Tl2SnCl6 (space group Fm-3m) / DFT-PBE (remark: doubtful) / orientationally averaged effective hole mass (harmonic average) 1.815 m_0
ZrTa₂NbN₄ (space group P3m1) / DFT-PBE / unit cell dimension a 3.225 angstrom / c-axis lattice parameter 12.11 angstrom / mass per unit volume 9.164 g cm⁻³ / ⟨dNN⟩ 2.013 angstrom
LiAlO₂ (space group P4₁2₁2), -0.8% biaxial strain in the (001) plane / DFT-r2SCAN / orientationally averaged effective hole mass (harmonic average) 2.530 m_0
NaCuHfN₂ (space group P4̄m2) / DFT-PBE / E_f -0.68 eV/atom
Si3C2Ge (space group P3m1), at 15 GPa / DFT-PBEsol / unit cell dimension a 2.960 angstrom / c-axis lattice parameter 18.75 angstrom / mass per unit volume 4.222 g cm⁻³ / ⟨dNN⟩ 1.982 angstrom / shortest bond length from Ge to its first coordination sphere 2.376 angstrom / maximum distance from Ge to its first-shell neighbors 2.960 angstrom
HfPtSi (space group F4̄3m) / DFT-PBE / C44 80.02 GPa
InGa₂AlSb₄ (space group Pmm2) / DFT-PBEsol / V/N 30.2 Å^3/atom
Pb4C3Ge (space group Amm2) / PET-MAD-S 1.6 (machine-learned potential) / V/N 22.1 Å^3/atom